| formula | space group | system | theory | remark | result |
|---|---|---|---|---|---|
| OsAl | Pm-3m | Ta migration by the vacancy mechanism, starting from Ta on Os's site and a vacancy of Os, whose lowest pair has Ta moved to Al's site, rich limits set by the pure elements or spontaneous vacancies, ignoring other compounds | PBEsol on r2SCAN geometries | the same calculation in r2SCAN missed its lab check; an upper bound; diffusion in real samples may be far faster | activation energy of diffusion with equilibrium vacancies (Os-rich) 4.11 eV; activation energy of diffusion with equilibrium vacancies (Al-rich) 3.40 eV |
| non-crystalline In-Zn oxide of metal composition In:Zn = 1:1 | - | Zn atom (bonded to 4 O; 2.78 Å from the defect) at interstitial H (charge -1; as a hydroxyl; nearest metals Zn at 2.5 Å, In at 2.6 Å, In at 2.8 Å, Zn at 2.8 Å and In at 3.5 Å) | r2SCAN | not checked against measurements; a learned potential made the glass; it may ionize in a larger cell; metals trap two of the electrons, and in HSE06 such forms are almost never as stable as charge +1; includes a lasting rearrangement of the glass; without the cell's charged background, about 0.2 eV higher per unit of positive charge; with the core hole its sign may differ | initial-state Zn 1s binding-energy shift (relative to its element's mean in the defect-free film) -0.10 eV; initial-state Zn 1s binding-energy shift (relative to the same atom without the defect) 0.13 eV |
| clean (110) surface of rutile-phase SnO2 following HF adsorption to a coverage of 7.0 molecules/nm² | - | reaction HF(g) → HF(surface, split or whole), in-plane supercell area: 1.29 nm2 | rev-vdW-DF2//r2SCAN+rVV10 | not checked against measurements; sensitive to the slab's thickness | mean reaction energy (from zero up to this coverage) -1.39 eV; mean reaction energy (from 4.7 per nm² up to this coverage) -0.59 eV |
| Si0.5Ge0.5(100)-p(2×2) (clean, asymmetric-dimer model) | - | surface Si atom (bonded to Si and 2 Ge, and to Cl of the adsorbate; 0.5 Å below the adsorbate-free surface's top heavy atom) beside reacted Si2Cl6 (split into Cl5Si2 (on Ge) and Cl (on Si)), adsorbate coverage of 0.82 per nm² | HSE06 ΔSCF on r2SCAN+rVV10 geometries | its lab check passed, but had no case like this; one random arrangement of the alloy; other products may be lower | core-level Si 2p3/2 binding energy (from the vacuum level of the adsorbate-free surface, calibrated to one measured line) 105.11 eV; core-level Si 2p3/2 binding-energy shift (relative to the substrate's own line) 0.88 eV |
| monoclinic ZrO2 | - | point defect N_i, total magnetic moment 1 μB for q = +2 and 0 μB for q = +1 | r2SCAN | the host also self-traps holes; from an extrapolated curve; such barriers missed their lab check, and real ones can be far lower | classical capture barrier from the configuration-coordinate curves (hole capture at charge +1) 0.02 eV; Marcus capture barrier (hole capture at charge +1) 0.03 eV |
| hexagonal GaN | P6_3mc, #186 | substitutional Mg on the Ga site at a pure-edge threading dislocation (b = a), Burgers vector 1/3⟨11-20⟩, line along [0001], glide plane (1-100), core structure: 8 ring, one defect per 10.4 Å of line | r2SCAN | this method missed its lab check in Si; the clean core has a lower form, which was corrected for | binding energy to the dislocation (positive if they attract, charge -1) 1.09 eV; binding energy to the dislocation (positive if they attract, charge 0) 1.60 eV |
| non-crystalline In-Zn oxide of metal composition In:Zn = 1:5 | - | O atom (of a hydroxyl; neighbours Zn at 1.99 Å (which has 4 O), Zn at 2.15 Å (4 O), Zn at 2.18 Å (5 O); H at 0.997 Å; 1.0 Å from the defect) at interstitial H (charge +1; as a hydroxyl; nearest metals Zn at 2.2 Å, Zn at 2.4 Å, Zn at 2.6 Å, Zn at 2.7 Å and In at 2.8 Å) | r2SCAN with half a core hole | such values missed their lab check; a learned potential made the glass | shift of the onset of the O K-edge absorption (relative to the same atom without the defect) 2.36 eV; shift of the centroid of the O K-edge absorption (relative to the same atom without the defect) 1.19 eV |
| hexagonal La2O3 | P-3m1 | Sr on La's site next to Zr on La's site, charge 0, atom: O with 1 Zr at 2.07 Å, 2 La at 2.38 Å and 1 Sr at 2.45 Å, 2.1 Å from the defect | HSE06 ΔSCF on r2SCAN geometries | such values missed their lab check | core-level O 1s binding-energy shift (relative to the same site in the perfect crystal) 0.32 eV; core-level O 1s binding-energy shift (relative to the mean over O's sites in the perfect crystal) 0.45 eV |
| (001)-oriented monoclinic HfO2 on amorphous SiO2 | - | O atom (bonded to 2 Hf at 1.95 to 1.97 Å with an angle of 112°; 4.5 Å from the defect's centre; 0.3 Å into the monoclinic HfO2 from the interface) at interstitial H (charge -1; 4.1 Å into the amorphous SiO2 from the interface) in a stack | HSE06 | one small model of the interface | intrinsic-atomic-orbital (IAO) charge of O (ground state) -0.73 e |
| amorphous HfO2 with 6.7 OH per nm² | - | N atom (bonded to 2 C and Al) of intact adsorbed Al(NMe2)3, coverage 0.84 per nm² | HSE06 ΔSCF on r2SCAN+rVV10 geometries | not checked against measurements; one small patch, and a learned potential made the glass; at best metastable, as a reacted form is lower | core-level N 1s binding-energy shift (relative to N bonded to 2 C and Al in gaseous Al(NMe2)3) -0.97 eV |
| α-cristobalite SiO2(101) surface with 4.9 single silanol groups per nm² | - | band of the antisymmetric C-H stretch of CH3 bonded to C (2 modes per cell) at the reacting site after the step O-SiMe3* + ZnEt2 → O-ZnEt* + SiMe3Et (earlier: SiMe3(NMe2) binds at O-H and loses NMe2 as HNMe2), slab model with a cell area of 1.6 nm² | PBEsol | not checked against measurements; the product may have lower forms; rough, from few k-points | infrared intensity (per cell, summed over both in-plane directions) 16 km/mol |
| non-crystalline Ga-Zn oxide of metal composition Ga:Zn = 1:1 | - | O atom (bonded to 2 Ga and 1 Zn; 3.52 Å from the defect) at interstitial H (charge -1; as H on metal; nearest metals Ga at 1.6 Å, Zn at 2.2 Å, Ga at 2.5 Å, Zn at 2.9 Å and Zn at 3.0 Å) | r2SCAN | not checked against measurements; a learned potential made the glass; usually not the lowest form at this charge; without the cell's charged background, about 0.2 eV higher per unit of positive charge; with the core hole its sign may differ | initial-state O 1s binding-energy shift (relative to its element's mean in the defect-free film) -0.63 eV; initial-state O 1s binding-energy shift (relative to the same atom without the defect) -0.23 eV |
| clean (100)-oriented TiN surface | - | O atom (bonded to C and Si, and to Ti of the surface; O-C 1.41 Å, O-Si 1.83 Å, O-surface Ti 2.07 Å; one of 2 alike) of intact adsorbed Si(nPr)(OMe)3, adsorbate coverage of 0.56 per nm² | r2SCAN+rVV10 | - | height above the adsorbate-free surface's top heavy atom 2.0 Å |
| gaseous Hf(CF3)Cl3 | - | name: trichloro(trifluoromethyl)hafnium | G0W0@ωB97X-D3(BJ)//ωB97X-D3(BJ) | not checked against measurements | binding energy of occupied level 7 (counted from the highest, with levels of like energy grouped) 15.1 eV; binding energy of occupied level 8 (counted from the highest, with levels of like energy grouped) 15.7 eV; binding energy of occupied level 9 (counted from the highest, with levels of like energy grouped) 16.7 eV; binding energy of occupied level 10 (counted from the highest, with levels of like energy grouped) 19.0 eV; binding energy of occupied level 11 (counted from the highest, with levels of like energy grouped) 19.8 eV; binding energy of occupied level 12 (counted from the highest, with levels of like energy grouped) 23.1 eV |
| NbN | P-6m2 | dissolved Au, rich limits set by the pure elements or spontaneous vacancies, ignoring other compounds | r2SCAN | this method missed its lab check; this route is in doubt | equilibrium activation energy of diffusion by N vacancies, from its most stable site (Nb-rich) 7.48 eV; equilibrium activation energy of diffusion by N vacancies, from its most stable site (N-rich) 15.46 eV |
| gaseous Fe(CO)3(NCMe) | - | name: (acetonitrile)tricarbonyliron | binary-encounter-Bethe (BEB) theory on G0W0 levels//ωB97X-D3(BJ) | not checked against measurements | total electron-impact ionization cross section at 8 eV 0.294 Å²; total electron-impact ionization cross section at 10 eV 1.02 Å²; total electron-impact ionization cross section at 12 eV 1.68 Å²; total electron-impact ionization cross section at 15 eV 2.79 Å²; total electron-impact ionization cross section at 20 eV 6.53 Å²; total electron-impact ionization cross section at 30 eV 12.7 Å² |